DFT results

We ran r2SCAN on B1 TaC and found that its crystal density is 14.43 g/cm³, its cohesive energy Ec is 8.47 eV/atom and its D(EF) is 0.299 per eV per atom. Measurements on it find a density of 14.5 g/cm³ (fcc) and a cohesive energy of 1635 kJ/mol (B1). We ran r²SCAN+rVV10 on orthorhombic GaAl₃Sb₃As (Pmn2₁, no. 31) and found that its crystal density is 4.49 g/cm³, its signed distance to the hull of all other phases (positive above) is 31 meV per atom and its cohesive energy Ec is 3.51 eV/atom.